Simulation summary

Within r2SCAN+D3(BJ), C₆H₂F₄O₂ [P2₁/c] is found to have a lowest zone-center optical phonon frequency (negative if imaginary) of 41.86 cm^-1.
Within r2SCAN meta-GGA, MgInAlTe₄ [I-4] is found to have a Debye temperature ΘD from the average sound velocity of 185.9 K.
Cs₂Li₄ReO₆ [P-3m1] was studied in HSE06 hybrid DFT, where its magnetic moment equals 0.08 μ_B/atom.
TiGa₇ [Fm-3m] (-1% biaxial strain in the (001) plane) was studied in r2SCAN meta-GGA, where its ρ_calc equals 6.768 g/cm^3, its mean nearest-neighbor separation equals 2.833 Å, its shortest center-to-vertex distance in the Ga coordination polyhedron equals 2.833 Å, its largest Ga–ligand distance in the first coordination shell equals 2.865 Å and its strain perpendicular to the (001) plane equals 1.227 %.
chalcopyrite AgGaSe₂ [I-42d] (+3.38% shear strain between [001] and [110]) was studied in r2SCAN meta-GGA (remark: doubtful: two programs disagree under PBEsol), where its extinction coefficient k at 589 nm equals 0.355.
Within PET-MAD-S 1.6 (machine-learned potential), K₂AcBiTe₄ [P2/m] is found to have a K0 of 25 GPa.
Within HSE06 hybrid DFT, Cs₂CaMn₂Te₄ [C2/m] (+0.8% biaxial strain in the (010) plane) is found to have a calculated band gap of 2.82 eV.
Within HSE06 hybrid DFT, BaLaAgSe₃ [P2₁/m] is found to have a calculated lowest direct bandgap of 1.950 eV and a 50th-percentile optical transition energy of 6.019 eV.
Within MS2, Ta₂Ir [I4/mmm] (-1% uniaxial strain along [001]) is found to have an atomic volume of 16.4 A^3/atom.
Within AM05, TaNbN2 [P-3m1] (on the lattice of TaMoN2) is found to have a density of states within about 0.4 eV of the Fermi energy of 0.269 states/eV per atom.
Rb2VF4 [I4/mmm] (spins parallel) was studied in LMBJ, where its magnetic moment equals 0.43 μ_B/atom.
Within MACE-MPA-0 (machine-learned potential), Mn₄FeGe [Cmmm] is found to have a lowest zone-center optical phonon frequency (negative if imaginary) of 123.6 cm^-1.
Y₃ZnGa₂ [I4/mmm] (I4/mmm order with 67% unlike pairs) was studied in r2SCAN meta-GGA, where its formation energy from the elements equals -0.60 eV atom⁻¹.
Within r2SCAN meta-GGA, LaMnTiSn₂ [I-4m2] (remark: doubtful) is found to have a density of states within about 0.2 eV of the Fermi energy of 0.735 states/eV per atom, an electron spin polarization in an energy window around EF of -26.00 %, a modulus of rigidity (Hill average) of 31.30 GPa, a VRH-averaged elastic modulus E of 81.81 GPa, a second-order elastic constant C11 of 101.4 GPa and a second-order elastic constant C12 of 52.21 GPa.
Within G0W0+BSE, ZnTiF₆ [Fm-3m] (at 8 GPa) is found to have a binding energy of the lowest zero-momentum exciton of 2.379 eV, a lowest bright exciton energy of 6.630 eV and a 589 nm refractive index with excitonic contributions included of 1.536.
Within PET-MAD-S 1.6 (machine-learned potential), Pb₂Sn₃HgTe₆ [C2/m] is found to have a formation energy from the elements of -0.32 eV atom⁻¹.
PbSnGePAs [P1] was studied in PET-MAD-S 1.6 (machine-learned potential), where its atomic volume equals 26.9 A^3/atom.
LaFe₄Al₈ [I4/mmm] (spins alternating (110) planes) was studied in DFT (PBEsol), where its magnetic moment equals 0.00 μ_B/atom.
Within DFT (PBEsol), Y₄Ni₄Ga [C2/m] is found to have a density of states within about 0.2 eV of the Fermi energy of 0.805 states/eV per atom, a modulus of rigidity (Hill average) of 25.45 GPa, a VRH-averaged elastic modulus E of 69.97 GPa, a ν (Hill average) of 0.375, a vL (polycrystal) of 4.407 km/s and a transverse sound velocity vt of the polycrystalline aggregate of 1.972 km/s.
Within r2SCAN+D3(BJ), 1T-Nb₂CS₂ (+1.5% shear strain between [1-100] and [0001]) is found to have a mean nearest-neighbor separation of 2.333 Å, a shortest center-to-vertex distance in the C coordination polyhedron of 2.231 Å and a largest C–ligand distance in the first coordination shell of 2.234 Å.
ReCo₂Si [Fm-3m] (on the lattice of MnCo2Si) was studied in r2SCAN meta-GGA, where its density of states within about 0.2 eV of the Fermi energy equals 0.589 states/eV per atom, its average band velocity magnitude at EF equals 3.566 10⁵ m/s, its electron spin polarization in an energy window around EF equals -11.14 % and its max. atomic spin moment ms equals 1.599 μB.
SrZnBiF [P4/nmm] (+1% biaxial strain in the (001) plane) was studied in SevenNet-l3i5 (machine-learned potential), where its strain-induced change in total energy equals 0.985 meV per atom and its average of the two in-plane principal stresses (tension taken as positive) equals 0.642 GPa.
Within DFT-LDA, Cu₂SO₄ [P2/c] is found to have a calculated band gap of 0.83 eV.
Within HSE06 hybrid DFT, NiO [R-3m] is found to have a magnetic moment of 0.00 μ_B/atom.
Within rev-vdW-DF2, WSn₃Se₈ [P3m1] is found to have an atomic volume of 25.1 A^3/atom.
Sr₃Ag₂Zn₂Sb₄ [P-3m1] (+2.25% shear strain between [1-100] and [0001]) was studied in BLYP, where its density of states within about 0.4 eV of the Fermi energy equals 0.075 states/eV per atom.
RbTlF₂ [Amm2] was studied in HSE06 hybrid DFT, where its formation energy from the elements equals -2.21 eV atom⁻¹.
AgAuZnSiS4 [I-4] was studied in HSE06 hybrid DFT, where its atomic volume equals 20.8 A^3/atom.
Within HISS+SOC, Sr₂YO₃ [P-3m1] (P-3m1 order with 17% unlike pairs) is found to have a density of states within about 0.4 eV of the Fermi energy of 0.162 states/eV per atom.
Within v2-sregTM, TiNbMo5 [Fmm2] is found to have a density of states within about 0.2 eV of the Fermi energy of 0.837 states/eV per atom.
Within DFT (PBEsol), BaSb [C2/m] is found to have a density of states within about 0.2 eV of the Fermi energy of 0.261 states/eV per atom, an average band velocity magnitude at EF of 2.770 10⁵ m/s, a modulus of rigidity (Hill average) of 15.56 GPa, a VRH-averaged elastic modulus E of 40.07 GPa, a total-energy difference E − E_P-62m of 26.52 meV per atom and a ν (Hill average) of 0.287.
La₂MnZnAs₂O₂ [P-4m2] was studied in PBEsol+DMFT, where its largest persistent d-electron local moment in the paramagnet equals 4.540 μB and its largest instantaneous d-shell magnetic moment equals 4.595 μB.